Calculations on a disordered solid solution of AgAl(S1−xSex)2 (x = 0.625) (space group I-42d, No. 122) with r2SCAN meta-GGA yield an enthalpy of formation of -0.80 eV atom⁻¹. With r2SCAN+U, we obtain for a disordered solid solution of CaVxZr1−xO3 (x = 0.125) (space group Pnma, No. 62) an enthalpy of formation of -3.58 eV atom⁻¹. Calculations on orthorhombic ordered Sn0.5Ge0.5O2 (space group Cmmm, No. 65) with r2SCAN meta-GGA yield an enthalpy of formation of -1.79 eV atom⁻¹. Calculations on tetragonal vanadium arsenide (V3As2) (space group P4/m, No. 83) with r2SCAN meta-GGA yield an enthalpy of formation of -0.61 eV atom⁻¹. With r2SCAN+rVV10, we obtain for monoclinic Pu(HF2)F3 (space group C2/c, No. 15) an enthalpy of formation of -3.12 eV atom⁻¹. Calculations on a disordered solid solution of Ti3Al0.25Ga0.75 (space group P63/mmc, No. 194) with r2SCAN meta-GGA yield an enthalpy of formation of -0.33 eV atom⁻¹. With r2SCAN meta-GGA, we obtain for orthorhombic yttrium copper tin sulfide (YCuSnS3) (space group Pnma, No. 62) an enthalpy of formation of -1.19 eV atom⁻¹. Calculations on orthorhombic calcium vanadium nitride (Ca3VN3) (space group Cmcm, No. 63) with r2SCAN meta-GGA yield an enthalpy of formation of -1.26 eV atom⁻¹.